* one Sr atom on free-standing monolayer 1H-MoS2 with two neighbouring S vacancies in the upper face, where it lands from below: r2SCAN+rVV10 (remark: this method missed its lab check) height above the sheet's mid-plane -3.47 Å
* solid Mo4F20, molecular crystal, space group C2/m, 1 formula unit per primitive cell: rev-vdW-DF2 (remark: this method missed its lab check on differences between like compounds; melting and decomposition are ignored; the crystal's vibrations may need more k-points; a very soft mode may overstate the entropy and pressure; this functional's sublimation energies depend on the pseudopotentials) log10 of the vapor pressure in Pa (-75 °C) -3.0, log10 of the vapor pressure in Pa (-25 °C) 1.5, log10 of the vapor pressure in Pa (25 °C) 4.5, sublimation temperature at a vapor pressure of 1 Torr 256 K